Within WC, Zn3Be2S3Se2 [R3m, no. 160] (remark: doubtful) is found to have a bulk modulus of 76 GPa.
Within PBE+D3(BJ), MgSiN2 [P-6m2] is found to have a volume of 13 Å³ per atom.